r²SCAN+rVV10 run on β-ZrF₄(100) with one ZrF₄ adunit, ligand transfer F* + SiCl4 → Cl* + SiFCl3, which hands Cl to the added Zr atom (originally bonded to 6 F; already with 2 Cl in place of as many F), 1.54 nm² slab cell finished: r(Cl-Zr) at the TS, bond formed = 2.81 Å, r(Si-F) at the TS, bond formed = 1.77 Å, Si-Cl separation at the saddle point (bond broken in the reaction) = 2.22 Å, lower limit of the imaginary vibrational frequency at the transition state = 32 1/cm